[PBE] VTa3Ti4C8 (No. 12), -2.4% uniaxial deformation along [001]: cell volume per atom = 10.3 A^3/atom
[PET-OMat-S (machine-learned potential)] Ti2Si3C5 (No. 156), -0.5% uniaxial deformation along [0001]: cell volume per atom = 11.6 A^3/atom
[PBE+D3(BJ)] Bi4Sb2Te9 (No. 12), -4.5% uniaxial deformation along [010]: cell volume per atom = 32.4 A^3/atom
[PET-OMat-S (machine-learned potential)] NbKNaSe2 (No. 156): cell volume per atom = 27.4 A^3/atom